Simulation summary

HSE06 predicts that Zn3STeSe (Cc) has an energy relative to the composition-weighted average of Zn3SSe2 and Zn3STe2 in their Cc forms of 8.623 meV atom⁻¹.